DFT results

formula	symmetry	functional	remark	net magnetic moment [μB/atom]
NbVCo2	P4/mmm, No. 123	DFT-PBEsol	doubtful	0.18